{"formula": "the gas-phase ion-pair formation e⁻ + CoBr(CO)3 → CoBr(CO)2⁻ + CO⁺ + e⁻", "xc": "B2GP-PLYP-D3(BJ)//ωB97X-D3(BJ)", "remark": "not checked against measurements; a ground state's spin is unsure", "thermochemical threshold energy at 0 K [eV]": 13.66}
{"formula": "extra O atom at an interstitial site near the amorphous Al2O3/amorphous InGa3Zn2O8 interface", "case": "0.9 Å into the amorphous InGa3Zn2O8 from interface 2, bonded to 1 Al + 1 In + 1 O at charge +2, bonded to 1 Ga + 1 In + 1 Zn at charge -2", "xc": "HISS", "remark": "one site in one model; a metastable level in HSE06; includes a wider rearrangement of the stack; the defect moves or rebonds away from this site; not converged with the cell's size; its depth differs with its charge; the same calculation in HSE06 missed its lab check", "transition level above valence band of amorphous InGa3Zn2O8 (-1/-2) [eV]": 1.40}